Computed values

We ran DD-r2SCANH+SOC on ordered In0.4Ga0.2Al0.4As in I-4m2, #119 and found that its calculated E_gap is 1.34 eV.
We ran PBEsol+DMFT on Ti3Ru in Immm, #71 and found that its largest lasting magnetic moment of any d shell in the paramagnetic regime is 0.154 Bohr magnetons, its largest instantaneous d-shell magnetic moment is 1.646 Bohr magnetons and its mass enhancement m*/m is 1.189.
When γ′-gallium selenide (biaxially strained by -4.5% in the (0001) plane, cell otherwise fixed) is calculated with HSE06+BSE, the RI at 589 nm (incl. excitons) is 3.017. In the lab, unstrained GaSe (phase not stated) shows a refractive index of 2.6 (mid-infrared).
When BaSr2FeO5 in Immm is calculated with OFR2 (remark: doubtful: the k-mesh, or the interpolation on it, may be too coarse), the largest on-site spin moment is 2.397 Bohr magnetons.
We ran HSE06 hybrid DFT on Zr5TiSn2 in I4/mmm (+4.5% shear strain between [001] and [110]) (remark: without LO-TO splitting) and found that its highest Γ-point phonon frequency is 206 cm^-1.
We ran PET-OMat-S (machine-learned potential) on Ga6NP2As3 in P3m1, #156 and found that its arithmetic mean of the Voigt and Reuss shear moduli is 38.09 GPa, its E_Hill is 96.82 GPa, its C11 is 118.6 GPa, its C12 is 53.07 GPa, its C13 is 33.64 GPa and its C33 is 157.2 GPa.
We ran MACE-MPA-0 (machine-learned potential) on SmIr2Sn2 in I4/mmm (remark: without LO-TO splitting) and found that its highest Γ-point phonon frequency is 223 cm^-1.
We ran r2SCAN+D3(BJ)-ATM on ordered In0.25Ga0.5Al0.25Sb in Amm2, #38 and found that its ΔEf is -0.20 eV/atom.
When Al4CS2O2 in Cmc21, #36 is calculated with DFT-LDA, the ΔEf is -1.60 eV/atom.
When Nb2NiSi2 in Immm, #71 is calculated with HISS, the calculated E_gap is 0.00 eV.
When GdNi4In in F-43m is calculated with PBEsol+DMFT, the largest lasting magnetic moment of any d shell in the paramagnetic regime is 0.088 Bohr magnetons, the largest instantaneous d-shell magnetic moment is 1.015 Bohr magnetons and the mass enhancement m*/m is 1.492.
When ordered BaZnSi0.5Sn0.5 in P-6m2, #187 is calculated with vdW-DF, the cell volume per atom is 31.6 Å3/atom.
When YZnAsO in R-3m, #166 is calculated with r2SCAN meta-GGA, the cell volume per atom is 17.4 Å3/atom.
We ran MACE-MPA-0 (machine-learned potential) on Cs2RbNi3H9 in R-3m, #166 and found that its lowest zone-centre optic mode frequency (negative when imaginary) is -601.4 cm^-1.
We ran DFT (PBEsol) on NiRhAl2 in P3m1 and found that its lowest zone-centre optic mode frequency (negative when imaginary) is 91.37 cm^-1, its phonon-limited resistivity along the c axis at 300 K is 30.79 μΩ cm and its 300 K electron mean free path is 6.520 nm.
We ran optB86b-vdW on cobalt(II) telluride in P63/mmc, #194 and found that its cell volume per atom is 17.3 Å3/atom.
When ScGeIO6 in P312, #149 is calculated with r2SCAN meta-GGA, the electron effective mass is 0.73 m0.
When In4AlPAs4 in R3m is calculated with HSE06 hybrid DFT, the ΔEf is -0.39 eV/atom.
We ran r2SCAN+rVV10 on LiInTe2 in P-3m1 (-1.5% uniaxial strain along [11-20]) and found that its strain energy per atom is 1.137 meV per atom and its uniaxial stress σ (positive in tension) is -0.928 GPa.
When Ga6P2AsSb3 in P3m1, #156 (+3.6% strain along the [0001] axis, no transverse cell relaxation) is calculated with LC-ωPBE, the calculated direct band gap is 4.239 eV.
We ran HISS on CuAgB2S2Se2 in C2, #5 (+1.6% isotropic strain within the (010) plane) and found that its calculated direct band gap is 3.181 eV.
We ran MACE-MPA-0 (machine-learned potential) on ordered TaGe0.25Si1.75 in P4mm, #99 and found that its ΔEf is -0.37 eV/atom.
We ran DFT (PBEsol) on Zr3Zn in Pm-3n, #223 and found that its calculated E_gap is 0.00 eV.
When indium(III) sulfide in I41md, #109 is calculated with r2SCAN meta-GGA, the ΔEf is -0.72 eV/atom. Experimentally, In2S3 (I41/amd) has a formation enthalpy of -355.8 kJ/mol (298 K).
When Nb2RuAg in P4/mmm is calculated with HSE06 hybrid DFT, the bulk modulus K is 210 GPa.
We ran DFT (PBEsol) on MgHg2S3 in Imm2, #44 and found that its bulk modulus K is 59 GPa.
We ran HSE06 hybrid DFT on ilmenite-type zinc metagermanate and found that its calculated E_gap is 4.43 eV.
When Sr2MnO2Cl2 in I4/mmm, #139 is calculated with optB86b-vdW (remark: doubtful: it includes the strain energy of another functional's geometry), the ΔEf is -2.48 eV/atom.
We ran r2SCAN meta-GGA on Au8Sn in I4/mmm, #139 (remark: doubtful) and found that its average DOS within approximately ±0.2 eV of the Fermi level is 0.268 states/eV per atom.
When hcp Rh in P63/mmc (at 8 GPa) is calculated with DFT (PBEsol) (remark: doubtful), the mean Fermi speed is 4.048 10⁵ m/s.
When AgBSe2 in Cc, #9 (under 4 GPa) is calculated with WC, the calculated E_gap is 0.69 eV.
When ScInSe2 in R3m, #160 is calculated with AM05, the calculated E_gap is 0.00 eV.